compound, case, theory, remark, closest Co(ads)–Si(surf) contact [Å], minimum Co-Co bond length between adsorbate and surface [Å], closest N(ads)–Si(surf) contact [Å], length of the longest C-N bond within the adsorbed species [Å], C-C bond length of the adsorbed species [Å], length of the longest Co-N bond within the adsorbed species [Å]
Co(Me-amd)2 adsorbed on Si-terminated CoSi2(111) precovered with 8.1 H per nm², "1.49 nm² cell, Me-amd: N,N'-dimethylacetamidinate", rev-vdW-DF2, it may split as it lands; the layer has a lower arrangement that the search missed, 2.13, 2.58, 1.85, 1.46, 1.50, 1.98